Calculated properties

ScAl3O6 (space group R3), on the lattice of ScGa3O6 | PBEsol | average electron effective mass 0.51 m₀
monoclinic ordered WS0.5Se1.5 (space group C2/m, #12) | GFN1-xTB (tight binding) (remark: doubtful) | average electron effective mass 0.61 m₀
tetragonal Sr2ZrPbO6 (space group P4/m, #83), cell parameters taken from Sr2ZrSnO6 | vdW-DF-C09 | average electron effective mass 0.33 m₀
MoCrO6 (space group Amm2), +3.6% biaxial strain in the (001) plane, other dimensions held | r²SCAN | average electron effective mass 1.22 m₀
orthorhombic AlB7N8 (space group Fmm2, #42), under 1 GPa pressure | GFN1-xTB (tight binding) (remark: doubtful) | average electron effective mass 1.27 m₀
rhombohedral chromium tribromide (space group R-3, #148), (0001) biaxial strain, ε = -1.5% | rev-vdW-DF2 | average electron effective mass 1.60 m₀
trigonal ordered InSe0.75S0.25 (space group P3m1, #156) | PBE+D3(BJ) | average electron effective mass 0.09 m₀
orthorhombic mercury titanate (space group Imma, #74) | PBEsol+U | average electron effective mass 0.41 m₀